Formula  System  Method  Remark  Result
amorphous InGaZnO_x (In/Ga/Zn molar ratio 2/1/1)  Ga atom (bonded to 4 O; 2.52 Å from the defect) at an O vacancy holding one H (charge +1; as H on metal; the missing O was bonded to 2 Ga and 1 Zn; nearest metals Ga at 1.8 Å, Zn at 1.9 Å, Ga at 2.6 Å, Ga at 2.7 Å and Ga at 3.7 Å)  HSE06 on r2SCAN geometries  such values missed their lab check; a learned potential made the glass  ⁷¹Ga quadrupole coupling C_Q (eQV_zz/h) 34.4 MHz
a-Ga-Zn-O (cation ratio Ga:Zn = 5:1)  Ga atom (bonded to 4 O; 3.81 Å from the defect) at interstitial H (charge -1; as H on metal; nearest metals Zn at 1.7 Å, Ga at 1.7 Å, Zn at 3.1 Å, Ga at 3.2 Å and Zn at 3.2 Å)  r²SCAN  such values missed their lab check; a learned potential made the glass; usually not the lowest form at this charge; includes a lasting rearrangement of the glass  ⁷¹Ga quadrupole coupling C_Q (eQV_zz/h) 27.4 MHz; quadrupolar asymmetry parameter ηQ 0.41
amorphous form of InGaZnO4  Ga atom (bonded to 5 O; to 6 O without the defect; 2.08 Å from the defect) at an O vacancy (charge +2; the missing O was bonded to 1 In, 1 Ga and 1 Zn; nearest metals Ga at 2.1 Å, Zn at 2.1 Å, In at 2.5 Å, Ga at 3.0 Å and Zn at 3.4 Å)  HSE06 on r2SCAN geometries  such values missed their lab check; a learned potential made the glass  ⁷¹Ga quadrupole coupling C_Q (eQV_zz/h) 12.8 MHz
amorphous InGaZnO_x (In/Ga/Zn molar ratio 1/1/2)  Ga atom (bonded to 4 O; 3.93 Å from the defect) at interstitial H (charge +1; as a hydroxyl; nearest metals In at 2.5 Å, Zn at 2.5 Å, Zn at 2.5 Å, Ga at 2.9 Å and In at 3.2 Å)  HSE06 on r2SCAN geometries  such values missed their lab check; a learned potential made the glass  ⁷¹Ga quadrupole coupling C_Q (eQV_zz/h) 13.4 MHz
amorphous form of Ga2O3  Ga atom (bonded to 4 O; 1.91 Å from the defect) at an O vacancy (charge +2; the missing O was bonded to 3 Ga; nearest metals Ga at 1.9 Å, Ga at 2.0 Å, Ga at 2.1 Å, Ga at 2.7 Å and Ga at 2.9 Å)  r²SCAN  such values missed their lab check; a learned potential made the glass; the sign means little, as η is near 1  ⁷¹Ga quadrupole coupling C_Q (eQV_zz/h) -14.0 MHz; quadrupolar asymmetry parameter ηQ 0.97
amorphous In-Ga-Zn oxide (In:Ga:Zn = 1:3:2)  Ga atom (bonded to 4 O at 1.77 to 1.89 Å), defect-free, quenched sample 5  HSE06 on r2SCAN geometries  such values missed their lab check; a learned potential made the glass  ⁷¹Ga quadrupole coupling C_Q (eQV_zz/h) -21.1 MHz
amorphous In-Ga oxide (In:Ga = 1:5)  Ga atom (neighbours O at 1.80, 1.93, 2.11 and 2.23 Å; H at 1.56 Å; nearest metal Ga at 2.89 Å; 1.56 Å from the defect) at interstitial H (charge -1; as H on metal; nearest metals Ga at 1.6 Å, Ga at 2.0 Å, Ga at 2.4 Å, In at 3.1 Å and Ga at 3.2 Å)  LAK on r2SCAN geometries  such values missed their lab check; a learned potential made the glass; usually not the lowest form at this charge  ⁷¹Ga quadrupole coupling C_Q (eQV_zz/h) -34.4 MHz; quadrupolar asymmetry parameter ηQ 0.87
a-In-Ga-O (cation ratio In:Ga = 1:1)  Ga atom (bonded to 5 O at 1.87 to 2.00 Å), defect-free, quenched sample 2  HSE06 on r2SCAN geometries  such values missed their lab check; a learned potential made the glass  ⁷¹Ga quadrupole coupling C_Q (eQV_zz/h) 31.0 MHz
amorphous InGaZnO_x (In/Ga/Zn molar ratio 4/2/3)  Ga atom (bonded to 5 O at 1.88 to 2.04 Å), defect-free, quenched sample 4  LAK on r2SCAN geometries  such values missed their lab check; a learned potential made the glass  ⁷¹Ga quadrupole coupling C_Q (eQV_zz/h) 9.5 MHz
amorphous In-Ga-Zn oxide (In:Ga:Zn = 2:2:1)  Ga atom (bonded to 5 O at 1.83 to 2.00 Å), defect-free, quenched sample 3  LAK on r2SCAN geometries  such values missed their lab check; a learned potential made the glass  ⁷¹Ga quadrupole coupling C_Q (eQV_zz/h) -8.4 MHz
amorphous In-Ga-Zn oxide (In:Ga:Zn = 3:1:1)  Ga atom (bonded to 4 O at 1.84 to 1.88 Å), defect-free, quenched sample 3  r²SCAN  such values missed their lab check; a learned potential made the glass  ⁷¹Ga quadrupole coupling C_Q (eQV_zz/h) -17.5 MHz; quadrupolar asymmetry parameter ηQ 0.65
a-In-Ga-O (cation ratio In:Ga = 2:1)  Ga atom (bonded to 4 O; 3.73 Å from the defect) at interstitial H (charge +1; as a hydroxyl; nearest metals Ga at 2.4 Å, In at 2.4 Å, Ga at 2.6 Å, Ga at 2.6 Å and In at 2.8 Å)  LAK on r2SCAN geometries  such values missed their lab check; a learned potential made the glass; includes a lasting rearrangement of the glass; the sign means little, as η is near 1  ⁷¹Ga quadrupole coupling C_Q (eQV_zz/h) 12.4 MHz